DFT results

compound, space group, case, functional, remark, ¹⁷⁷Hf isotropic hyperfine parameter a_iso [MHz], axial part (A∥ − A_iso)/2 of the ¹⁷⁷Hf hyperfine tensor [MHz]
monoclinic HfO2, P21/c, "Ca-Ta pair (CaHf–TaHf), charge -2, spin 1/2, about C1 symmetry, nucleus: Hf with 7 O at 2.06 to 2.25 Å, 3.43 Å from the atom with the most spin", r²SCAN on HSE06 geometries, hardly checked against measurements for such a metal; the isotropic part lacks core polarization, 8.68, 0.47